Simulation summary

CS$_2$ (carbon disulfide) (P6$_3$/mmc) was studied in PET-OMAD-S (machine-learned potential) (remark: doubtful: it includes the strain energy of another functional's geometry), where its energy relative to the Cmce phase equals 1248 meV/atom.
Within r2SCAN+rVV10, CO$_2$ (carbon dioxide) (Pbcn) is found to have an energy relative to the Cmce phase of 5.55 meV/atom.
Within PBEsol+SOC, FeSi$_2$ (iron disilicide) (Fm-3m) (remark: doubtful: it includes the strain energy of another functional's geometry) is found to have an energy relative to the Cmce phase of 184.8 meV/atom.
Within SOGGA11, CSe$_2$ (carbon diselenide) (P-3m1) (remark: doubtful: it includes the strain energy of another functional's geometry) is found to have an energy relative to the Cmce phase of 614.9 meV/atom.